1. Cu [Fm-3m], decohesion at a (111) layer of bismuth atoms substituting for copper, 2.01 Bi atoms/nm² (1 per 9 primitive surface cells), charge-neutral supercell, cleaved between atomic layers 2.06 Å apart: r²SCAN+rVV10 on r²SCAN geometries (remark: the same calculation in r2SCAN missed its lab check) change in relaxed ideal work of fracture per Bi atom (energy at the new surface minus that in the bulk, negative if embrittling) -2.90 eV, relative change in relaxed cleavage energy compared with the pristine crystal -25.0 %